Calculations on a Ga atom (bonded to 4 O; 2.96 Å from the defect) at interstitial H (charge +1; as a hydroxyl; nearest metals Ga at 2.5 Å, In at 2.7 Å, Ga at 2.8 Å, Zn at 2.8 Å and In at 2.9 Å) in amorphous In-Ga-Zn oxide (In:Ga:Zn = 2:2:1) with DFT-r2SCAN (remark: such values missed their lab check; a learned potential made the glass) yield a ⁷¹Ga quadrupole coupling C_Q (eQV_zz/h) of 13.9 MHz and a η (EFG) of 0.21.
Calculations on a Ga atom (bonded to 4 O; 2.82 Å from the defect) at interstitial H (charge -1; as a hydroxyl; nearest metals Zn at 2.4 Å, Zn at 2.4 Å, Ga at 2.5 Å, Zn at 2.6 Å and Ga at 2.8 Å) in a-InGaZnO (In:Ga:Zn = 4:2:3) with DFT-r2SCAN (remark: such values missed their lab check; a learned potential made the glass; it may ionize in a larger cell; metals trap two of the electrons, and in HSE06 such forms are almost never as stable as charge +1) yield a ⁷¹Ga quadrupole coupling C_Q (eQV_zz/h) of -17.7 MHz and a η (EFG) of 0.53.
Calculations on a Ga atom (bonded to 4 O at 1.79 to 1.91 Å) in a-InGaZnO (In:Ga:Zn = 1:1:4) (defect-free, melt-quenched sample 4) with DFT-r2SCAN (remark: such values missed their lab check; a learned potential made the glass) yield a ⁷¹Ga quadrupole coupling C_Q (eQV_zz/h) of 18.8 MHz and a η (EFG) of 0.87.
Calculations on a Ga atom (bonded to 4 O; 3.15 Å from the defect) at interstitial H (charge +1; as a hydroxyl; nearest metals Ga at 2.4 Å, Ga at 2.5 Å, In at 2.6 Å, In at 2.9 Å and In at 3.1 Å) in non-crystalline In-Ga oxide of metal composition In:Ga = 1:2 with DFT-r2SCAN (remark: such values missed their lab check; a learned potential made the glass) yield a ⁷¹Ga quadrupole coupling C_Q (eQV_zz/h) of 20.8 MHz and a η (EFG) of 0.58.
Calculations on a Ga atom (bonded to 4 O; 3.62 Å from the defect) at an O vacancy holding one H (charge +1; as H on metal; the missing O was bonded to 2 Ga and 2 Zn; nearest metals Ga at 1.7 Å, Zn at 2.5 Å, Zn at 2.7 Å, Zn at 3.4 Å and Ga at 3.6 Å) in amorphous Ga-Zn oxide (Ga:Zn = 1:2) with LAK on r2SCAN geometries (remark: such values missed their lab check; a learned potential made the glass; includes a lasting rearrangement of the glass) yield a ⁷¹Ga quadrupole coupling C_Q (eQV_zz/h) of -8.8 MHz.
Calculations on a Ga atom (bonded to 4 O; to 5 O without the defect; 3.54 Å from the defect) at an O vacancy (charge +2; the missing O was bonded to 2 In and 1 Ga; nearest metals Ga at 1.8 Å, In at 2.5 Å, In at 2.6 Å, In at 2.9 Å and In at 3.4 Å) in non-crystalline In-Ga oxide of metal composition In:Ga = 2:1 with HSE06 on r2SCAN geometries (remark: such values missed their lab check; a learned potential made the glass; includes a lasting rearrangement of the glass) yield a ⁷¹Ga quadrupole coupling C_Q (eQV_zz/h) of 19.1 MHz.
With LAK on r2SCAN geometries, we obtain for a Ga atom (neighbours O at 1.81, 1.82, 1.88 and 1.92 Å; nearest metal Zn at 3.05 Å; 2.86 Å from the defect) at interstitial H (charge +1; as a hydroxyl; nearest metals Zn at 2.5 Å, In at 2.6 Å, Ga at 2.9 Å, Zn at 2.9 Å and Zn at 3.1 Å) in amorphous InGaZnO4 (cooled at 3 K/ps) (remark: such values missed their lab check; a learned potential made the glass; includes a lasting rearrangement of the glass; the sign means little, as η is near 1) a ⁷¹Ga quadrupole coupling C_Q (eQV_zz/h) of 10.7 MHz and a η (EFG) of 0.91.
Calculations on a Ga atom (with a share of the trapped electrons; neighbours O at 1.95, 1.97, 1.99 and 2.17 Å; nearest metal Ga at 2.48 Å; 2.61 Å from the defect) at interstitial H (charge -1; as a hydroxyl; nearest metals Ga at 2.3 Å, Zn at 2.4 Å, Ga at 2.5 Å, Ga at 2.6 Å and Ga at 2.7 Å) in non-crystalline Ga-Zn oxide of metal composition Ga:Zn = 5:1 with LAK on r2SCAN geometries (remark: such values missed their lab check; a learned potential made the glass; metals trap two of the electrons, and in HSE06 such forms are almost never as stable as charge +1; includes a lasting rearrangement of the glass) yield a ⁷¹Ga quadrupole coupling C_Q (eQV_zz/h) of 33.1 MHz and a η (EFG) of 0.80.
With DFT-r2SCAN, we obtain for a Ga atom (bonded to 4 O; to 5 O without the defect; 3.67 Å from the defect) at interstitial H (charge +1; as a hydroxyl; nearest metals Zn at 2.4 Å, Zn at 2.4 Å, Zn at 2.5 Å, Ga at 2.6 Å and Ga at 2.7 Å) in non-crystalline Ga-Zn oxide of metal composition Ga:Zn = 1:1 (remark: such values missed their lab check; a learned potential made the glass; includes a lasting rearrangement of the glass) a ⁷¹Ga quadrupole coupling C_Q (eQV_zz/h) of 10.9 MHz and a η (EFG) of 0.77.
Calculations on a Ga atom (bonded to 5 O; 3.00 Å from the defect) at an O vacancy (charge +2; the missing O was bonded to 2 In and 1 Ga; nearest metals In at 2.1 Å, In at 2.7 Å, Ga at 3.0 Å, Ga at 3.1 Å and Ga at 3.2 Å) in amorphous In-Ga oxide (In:Ga = 1:1) with HSE06 on r2SCAN geometries (remark: such values missed their lab check; a learned potential made the glass; includes a lasting rearrangement of the glass) yield a ⁷¹Ga quadrupole coupling C_Q (eQV_zz/h) of 16.7 MHz.
Calculations on a Ga atom (bonded to 4 O; 3.57 Å from the defect) at an O vacancy (charge +2; the missing O was bonded to 2 Ga and 1 Zn; nearest metals Zn at 1.6 Å, Ga at 2.4 Å, Ga at 2.7 Å, Zn at 3.5 Å and Ga at 3.5 Å) in a-InGaZnO (In:Ga:Zn = 2:3:1) with DFT-r2SCAN (remark: such values missed their lab check; a learned potential made the glass; the sign means little, as η is near 1) yield a ⁷¹Ga quadrupole coupling C_Q (eQV_zz/h) of -19.3 MHz and a η (EFG) of 0.95.
Calculations on a Ga atom (bonded to 4 O; 3.51 Å from the defect) at interstitial H (charge +1; as a hydroxyl; nearest metals Ga at 2.3 Å, Zn at 2.4 Å, Ga at 3.3 Å, Zn at 3.3 Å and Zn at 3.4 Å) in a-InGaZnO (In:Ga:Zn = 1:3:2) with DFT-r2SCAN (remark: such values missed their lab check; a learned potential made the glass) yield a ⁷¹Ga quadrupole coupling C_Q (eQV_zz/h) of 16.6 MHz and a η (EFG) of 0.34.
Calculations on a Ga atom (bonded to 4 O; 3.53 Å from the defect) at an O vacancy holding two H (charge +2; as one H on metal and a hydroxyl; the missing O was bonded to 3 Ga; nearest metals Ga at 1.6 Å, Ga at 2.0 Å, Ga at 2.3 Å, Zn at 3.1 Å and Ga at 3.2 Å) in non-crystalline Ga-Zn oxide of metal composition Ga:Zn = 2:1 with LAK on r2SCAN geometries (remark: such values missed their lab check; a learned potential made the glass) yield a ⁷¹Ga quadrupole coupling C_Q (eQV_zz/h) of 22.9 MHz.
Calculations on a Ga atom (bonded to 4 O at 1.82 to 1.91 Å) in a-InGaZnO (In:Ga:Zn = 1:3:6) (defect-free, melt-quenched sample 3) with DFT-r2SCAN (remark: such values missed their lab check; a learned potential made the glass) yield a ⁷¹Ga quadrupole coupling C_Q (eQV_zz/h) of 14.3 MHz and a η (EFG) of 0.21.
With LAK on r2SCAN geometries, we obtain for a Ga atom (bonded to 4 O; 3.89 Å from the defect) at interstitial H (charge +1; as a hydroxyl; nearest metals Ga at 2.3 Å, Ga at 2.4 Å, Ga at 2.5 Å, Ga at 2.8 Å and Ga at 3.4 Å) in amorphous In-Ga oxide (In:Ga = 1:5) (remark: such values missed their lab check; a learned potential made the glass; includes a lasting rearrangement of the glass) a ⁷¹Ga quadrupole coupling C_Q (eQV_zz/h) of 10.4 MHz.
With DFT-r2SCAN, we obtain for a Ga atom (bonded to 5 O; 3.70 Å from the defect) at an O vacancy holding one H (charge -1; as H on metal; the missing O was bonded to 1 Ga and 3 Zn; nearest metals Zn at 1.7 Å, Zn at 1.8 Å, Zn at 2.3 Å, Ga at 2.8 Å and In at 3.5 Å) in a-InGaZnO (In:Ga:Zn = 1:2:1) (remark: such values missed their lab check; a learned potential made the glass; metals trap two of the electrons, and in HSE06 such forms are almost never as stable as charge +1; the sign means little, as η is near 1) a ⁷¹Ga quadrupole coupling C_Q (eQV_zz/h) of -9.0 MHz and a η (EFG) of 0.93.
With LAK on r2SCAN geometries, we obtain for a Ga atom (bonded to 4 O; 2.32 Å from the defect) at interstitial H (charge +1; as a hydroxyl; nearest metals Ga at 2.2 Å, Ga at 2.3 Å, Ga at 2.6 Å, Ga at 2.9 Å and Ga at 2.9 Å) in amorphous Ga2O3 (remark: such values missed their lab check; a learned potential made the glass; includes a lasting rearrangement of the glass) a ⁷¹Ga quadrupole coupling C_Q (eQV_zz/h) of -21.7 MHz.
Calculations on a Ga atom (with a share of the trapped electrons; neighbours O at 1.90, 1.91 and 1.98 Å; nearest metal Ga at 2.67 Å; 1.31 Å from the defect) at an O vacancy (charge 0; the missing O was bonded to 1 In and 2 Ga; nearest metals Ga at 1.3 Å, Ga at 1.7 Å, In at 2.5 Å, Ga at 3.1 Å and Ga at 3.4 Å) in a-InGaZnO (In:Ga:Zn = 1:4:1) with LAK on r2SCAN geometries (remark: such values missed their lab check; a learned potential made the glass; the sign means little, as η is near 1) yield a ⁷¹Ga quadrupole coupling C_Q (eQV_zz/h) of 28.1 MHz and a η (EFG) of 0.90.
Calculations on a Ga atom (bonded to 5 O; 3.66 Å from the defect) at an O vacancy (charge 0; the missing O was bonded to 1 In, 1 Ga and 2 Zn; nearest metals In at 1.5 Å, Ga at 1.8 Å, Zn at 1.8 Å, Zn at 2.8 Å and Ga at 3.7 Å) in a-InGaZnO (In:Ga:Zn = 2:1:1) with LAK on r2SCAN geometries (remark: such values missed their lab check; a learned potential made the glass) yield a ⁷¹Ga quadrupole coupling C_Q (eQV_zz/h) of 6.2 MHz.
With LAK on r2SCAN geometries, we obtain for a Ga atom (bonded to 4 O; 3.24 Å from the defect) at an O vacancy (charge +2; the missing O was bonded to 2 In and 2 Zn; nearest metals Zn at 2.3 Å, In at 2.4 Å, Zn at 2.5 Å, In at 2.6 Å and Zn at 3.0 Å) in a-InGaZnO (In:Ga:Zn = 5:1:6) (remark: such values missed their lab check; a learned potential made the glass) a ⁷¹Ga quadrupole coupling C_Q (eQV_zz/h) of 21.4 MHz.